At the DFT-PBEsol level, SrReO$_3$ (C2/m, No. 12) (remark: doubtful) shows a direction-averaged hole mass m$_h$ (harmonic mean) of 2.118 m0. According to optB86b-vdW, Ge$_2$Bi$_2$Se$_5$ (Cm, No. 8) has a direction-averaged hole mass m$_h$ (harmonic mean) of 0.326 m0. According to DFT (r2SCAN), LiFeHfTiO$_6$ (R3, No. 146) (remark: doubtful) has a direction-averaged hole mass m$_h$ (harmonic mean) of 3.780 m0. According to r2SCAN+D3(BJ), a nanosheet of HfPtS$_3$Se (Pm, No. 6) (number of layers: 2) has a direction-averaged hole mass m$_h$ (harmonic mean) of 0.874 m0. According to DFT-PBEsol, YLuS$_3$ (Cmcm, No. 63) has a direction-averaged hole mass m$_h$ (harmonic mean) of 0.586 m0, a Voigt–Reuss–Hill shear modulus of 19.66 GPa, a polycrystalline Young's modulus (Hill) of 54.78 GPa, a ν$_{VRH}$ of 0.393 and a longitudinal sound speed in the polycrystalline material of 4.454 km/s. According to rSCAN, a sheet of SnZnSSe (R3m) (2 layers) has a direction-averaged hole mass m$_h$ (harmonic mean) of 1.993 m0. At the DFT (LDA) level, CoCl3 (R-3) (remark: doubtful) shows a direction-averaged hole mass m$_h$ (harmonic mean) of 3.136 m0. At the hybrid DFT (HSE06) level, Zn$_{12}$SiGe$_5$O$_{24}$ (P1, No. 1) (remark: doubtful) shows a direction-averaged hole mass m$_h$ (harmonic mean) of 3.325 m0. According to DFT (LDA), a sheet of TaO2I (Cmcm) (1 layer) has a direction-averaged hole mass m$_h$ (harmonic mean) of 0.591 m0. According to DFT-PBEsol, MgCdTe$_2$ (Fdd2, No. 43) has a direction-averaged hole mass m$_h$ (harmonic mean) of 0.285 m0. According to DFT-PBEsol, Sr$_2$PbS$_3$ (C2/c, No. 15) has a direction-averaged hole mass m$_h$ (harmonic mean) of 1.050 m0 and a median energy of optical transitions of 4.520 eV. According to MS0, CdSbP (C2, No. 5) has a direction-averaged hole mass m$_h$ (harmonic mean) of 0.187 m0. At the HSE06+D3 level, a sheet of ZnPS3 (P-1) (2 layers) (remark: doubtful) shows a direction-averaged hole mass m$_h$ (harmonic mean) of 1.168 m0. At the optB88-vdW level, a nanosheet of CaSn$_2$S$_5$ (Pmmn, No. 59) (number of layers: 1) (remark: doubtful) shows a direction-averaged hole mass m$_h$ (harmonic mean) of 0.679 m0. At the WC level, chalcopyrite CuAlSe$_2$ shows a direction-averaged hole mass m$_h$ (harmonic mean) of 0.358 m0. At the DFT-PBEsol level, Cd$_5$SeTe$_4$ (I$\bar{4}$m2, No. 119) shows a direction-averaged hole mass m$_h$ (harmonic mean) of 0.135 m0, a Voigt–Reuss–Hill shear modulus of 14.32 GPa, a polycrystalline Young's modulus (Hill) of 38.66 GPa, an elastic stiffness c11 of 66.65 GPa and an elastic stiffness c12 of 25.86 GPa.